Calculated properties

formula, case, theory, remark, result
clean (0001) facet of Ru, "reaction Ta(NMe2)5 → C10H29N5Ta* + H* (by C-H scission; Ta(NMe2)5 = pentakis(dimethylamido)tantalum) at a full inhibitor layer of bis(dimethylamino)dimethylsilane (bound by SiMe2(NMe2)2 → SiC6H17N2* + ½ H2; 1.9 per nm²), less one molecule per cell,, 1.57 nm² cell, gas at 10 Pa", transition-state theory on rev-vdW-DF2//r2SCAN+rVV10, not checked against measurements; assumes that the H is carried off; with estimated vibrations, "log10 of the net turnover frequency in s⁻¹ at 150 °C, neglecting competing reactions 1.6; log10 of the net turnover frequency in s⁻¹ at 250 °C, neglecting competing reactions 0.1; log10 of the net turnover frequency in s⁻¹ at 350 °C, neglecting competing reactions -0.9"
pristine Cu(111) compared to a-HfO2 with a surface OH density of 6.7 per nm², "initial uptake of (cyclopentadienyl)tris(dimethylamido)hafnium after the inhibitor butanethiol (100 Pa; a full layer wherever it stays), precursor at 10 Pa", transition-state theory on rev-vdW-DF2//r2SCAN+rVV10 (no better than guessing on published processes), "this method missed its lab check on sticking probabilities; first steps on ideal surfaces, not a film's selectivity; one patch of a glass that a learned potential made; this approach missed its lab check on selectivity; uptake on Cu(111) is rough; uptake on HfO2 may be too low", log10 of the Cu(111)/HfO2 uptake rate ratio at 150 °C -19.2; log10 of the Cu(111)/HfO2 uptake rate ratio at 250 °C -15.2